Computed values

According to r2SCAN, the 155Gd Mössbauer resonance in intermetallic Gd₂Ag (space group I4/mmm, tetragonal) has a gadolinium isomer shift δ_IS (rel. to source in SmPd₃ matrix) of 0.17 mm/s, a Mössbauer quadrupole coupling of gadolinium of 0.47 mm/s, a Gd-site V_zz of 1.07 ×10²¹ V/m² and an EFG asymmetry parameter η at the Gd site of 0.00.

According to r²SCAN+rVV10, europium bismuth antimonide (EuBiSb) (space group Cmcm, orthorhombic) has an atomic volume of 29.9 Å^3/atom.

According to r²SCAN+U, ZnFe₂(PO₄)₂ (space group C2/c, monoclinic) has an electron DOS effective mass of 0.71 m0, an effective conduction band density of states (300 K) of 1.5e+19 cm⁻³, a ΔE to next CB (same spin) of 0.17 eV, a hole DOS mass m_dh of 23 m0, a 300 K effective density of valence-band states N_V of 2.8e+21 cm⁻³ and an energy separation to the next valence band of the same spin of 0.00 eV.

According to r2SCAN, titanium niobium gallium nitride (TiNb₃Ga₂N₂) (space group P3m1, trigonal) has an average interband contribution to Im(ε) in the 800–2500 nm range of 31.

According to r²SCAN+rVV10, CsPbYCl6 (space group P312) has an E(VB) − E(VB−1) of 0.76 eV.

According to r2SCAN, RbBeAsO4 (space group Pna21) has a first-neighbor distance r(Be–O) of 1.62 Å, a first-neighbor distance r(As–O) of 1.67 Å and a first-neighbor distance r(Rb–O) of 2.87 Å.

According to r2SCAN, intermetallic SmPdGa (space group Pnma, orthorhombic) has a volume-normalised absorption cross-section of a small spherical particle in water over 400–700 nm of 22 μm²/μm³ and a volume-normalised absorption cross-section of a small spherical particle in water over 700–1350 nm of 5.0 μm²/μm³.

At the r²SCAN+U level, Li₂FeCl₄ (lithium iron(II) chloride) (space group Cmmm, orthorhombic) shows a calculated minimum direct band gap of 3.37 eV.